r²SCAN run on tetragonal La-1111 finished: E_f = -2.01 eV/atom
r²SCAN run on cesium lithium tungstate (P2/c) finished: E_f = -2.34 eV/atom